crystal; symmetry; system; functional; remark; result
the gas-phase dissociative ionization e⁻ + MoBr2(CO) → MoBr(CO) + Br⁺ + 2 e⁻; -; -; B2GP-PLYP-D3(BJ)//ωB97X-D3(BJ); not checked against measurements; 0 K thermochemical threshold energy 14.71 eV
methyl-functionalized amorphous SiO2 (model of SiOCH) with 2.8 Si-CH3/nm² and 1.4 OH/nm²; -; butylamine adsorbed, surface cell area 1.45 nm²; ωB97M-V//r2SCAN+rVV10; "not checked against measurements; one patch of a glass that a learned potential made; the slab may have a lower form"; molecular adsorption energy (negative if bound) -1.04 eV
dissociation of adsorbed CH3C(CH)OH into adsorbed CH2C(CH)OH and H on Ru(10-11); -; -; harmonic transition-state theory on optB88-vdW//rev-vdW-DF2; the same calculation in rev-vdW-DF2 missed its lab check on barriers; "log10 of the forward rate constant in s⁻¹ at 200 °C 7.0; log10 of the forward rate constant in s⁻¹ at 300 °C 8.0; log10 of the forward rate constant in s⁻¹ at 400 °C 8.7; log10 of the site-normalized backward rate constant in s⁻¹ at unit coverages, 300 °C 4.6"
a-InGaZnO (In:Ga:Zn = 2:1:1); -; "O atom (neighbours In at 2.01 Å (which has 5 O), In at 2.12 Å (4 O), In at 2.15 Å (6 O); 3.02 Å from the defect) at an O vacancy (charge 0; the missing O was bonded to 3 In and 1 Ga; nearest metals In at 1.8 Å, Ga at 1.9 Å, In at 2.6 Å, In at 3.4 Å and In at 3.6 Å)"; LAK on r2SCAN geometries; "such values missed their lab check; a learned potential made the glass"; "¹⁷O quadrupolar coupling constant C_Q 4.05 MHz; quadrupolar asymmetry parameter η_Q 0.41"
InP; F-43m; Si on In's site at the intrinsic stacking fault on (111), charge +1; PBEsol on rescaled r2SCAN geometries (VASP); "not checked against measurements; uncertain by about 0.005 eV from the potential step across the fault"; "dopant segregation energy at the site closest to the fault plane, taken from the side of the polar fault with the lower dopant energy, negative values meaning segregation is favored 0.026 eV; dopant segregation energy at the most favorable site near the fault, taken from the side of the polar fault with the lower dopant energy, negative values meaning segregation is favored -0.008 eV"
HfZrO4; Pc; Al on Hf's site next to interstitial H, polar orthorhombic phase, Hf and Zr in alternate (001) planes, charge 0, C1 symmetry, local vibrational mode: the 2nd highest of 2, a bend or wag of H across its bond to O; r2SCAN; -; "H→D isotope shift of the defect's harmonic vibrational frequency -289.4 cm-1; harmonic frequency ratio r = ω(H)/ω(D) for deuterium substitution of the defect's hydrogen 1.360; harmonic isotopic shift on replacing ¹⁶O with ¹⁸O at a site 0.98 Å from the defect's H -2.0 cm-1"
dissociation of adsorbed CH3C(O)CHC(CH2)O into adsorbed CH2C(O)CHC(CH2)O and H on Mo(321); -; -; rev-vdW-DF2; not checked against measurements; reaction energy for separately adsorbed reactants and products -0.37 eV
the reaction cyclo[C(CH3)(NCH3)N(CH3)SiH]* → SiHC(CH3)(NCH3)2* on Ir(111); -; -; r2SCAN+rVV10//rev-vdW-DF2; "the same calculation in rev-vdW-DF2 missed its lab check; a bond is so stretched that an adsorbate may be little more than its pieces; only an estimate, as no saddle converged; a reactant or product has no intact minimum; further bonds break past the saddle"; barrier height from the adsorbed reactant to the transition state 1.10 eV
gas-phase reaction Al(CH3CH(CH3)O)(CH3)2 + SiF(OH)(OSiH3)2 → Al(OSiF(OSiH3)2)(CH3CH(CH3)O)(CH3) + CH4; -; "second reactant: a molecular model of a silanol beside a fluoride; surface modeled: silica"; ωB97X-D3(BJ); the new group bends back onto the metal, which a surface may not allow; "interatomic distance R(Al-O) of the newly created bond in the first product 1.72 Å; Mayer's bond order for the new aluminum-oxygen bond in the first-listed product 1.04; Hirshfeld partial charge on the Al atom of the first product 0.59 e"
amorphous InGaZnO4 (a-InGaZnO4); -; "O atom (bonded to 2 In and 1 Ga; 3.50 Å from the defect) at interstitial H (charge -1; as a hydroxyl; nearest metals Zn at 2.3 Å, Ga at 2.3 Å, Ga at 2.5 Å, Ga at 2.6 Å and Zn at 2.9 Å)"; r2SCAN; "not checked against measurements; a learned potential made the glass; it may ionize in a larger cell; metals trap two of the electrons, and in HSE06 such forms are almost never as stable as charge +1; without the cell's charged background, about 0.2 eV higher per unit of positive charge; with the core hole its sign may differ"; "initial-state ΔBE(O 1s) vs. the O mean in the defect-free film -0.30 eV; change in the atom's initial-state O 1s binding energy on introducing the defect -0.32 eV"
a-InGaZnO (In:Ga:Zn = 3:1:2); -; O atom (neighbours Zn at 1.91 Å (which has 4 O), Zn at 1.96 Å (4 O), In at 2.21 Å (6 O), In at 2.37 Å (6 O)), quenched sample no. 2, free of defects, convolved with a 1 eV broadening function, energies calibrated on the observed peak of ZnO; LAK with a full core hole on r2SCAN geometries; "not checked against measurements; a learned potential made the glass"; "O K-edge XANES peak height (absolute cross section, peak 1 of 3) 1.08 Mb; σ_peak (O K-edge, 2nd of 3 peaks) 1.02 Mb; σ_abs at the 3rd of 3 O K-edge peaks 0.45 Mb"
surface reaction Al(C2H5)3_ads → Al(C2H5)2_ads + C2H5_ads on RuAl(100), Al termination; -; -; harmonic transition-state theory on RPBE//rev-vdW-DF2; -; "log10 of the forward rate constant in s⁻¹ at 200 °C 6.3; log10 of the forward rate constant in s⁻¹ at 300 °C 7.6; log10 of the forward rate constant in s⁻¹ at 400 °C 8.5; log10 of the site-normalized backward rate constant in s⁻¹ at unit coverages, 300 °C 6.4; log10 γ at 300 °C, γ = reaction probability per gas-surface collision -9.6"
monoclinic zirconium dioxide; P2_1/c; tin on the zirconium site (SnZr), electrically neutral; PBEsol; -; "Sn–O distance (4th nearest O atom) 2.14 Å; k_stretch(Sn–O) for the 4th nearest O 4.2 eV/Å²; Sn–O distance (5th nearest O atom) 2.15 Å; k_stretch(Sn–O) for the 5th nearest O 3.8 eV/Å²; Sn–O distance (6th nearest O atom) 2.20 Å; k_stretch(Sn–O) for the 6th nearest O 1.1 eV/Å²"
antiparallel SnSe2 homobilayer with an interlayer registry midway between AbC AcB and AbC BaC; -; stacking listed bottom to top, anions in uppercase, symmetric dual-gate doping, electronic temperature 300 K, fixed atomic positions; LDA; not checked against measurements; electronic free energy relative to AbC AcB stacking with 3×10¹³ electrons per cm² 26.03 meV per unit cell
[Fe(H2O)6]^3+ + C3H6NO2^- <=> [Fe(C3H7NO2)(OH)(H2O)4]^2+ + H2O (aqueous); -; ligand, in any protonation state: L-alaninate; ωB97M-V/SMD//B3LYP-D4 with no outer waters; "this method missed its lab check; the method's mean absolute error on like measurements is 8.1 log units"; "log stability constant (log₁₀ K) at 25 °C 23.6; ΔG° of reaction at 25 °C -134.5 kJ/mol"
delafossite palladium cobaltate; -; -; r2SCAN; -; "a (hexagonal axes) 2.825 Å; hexagonal lattice constant c 17.744 Å"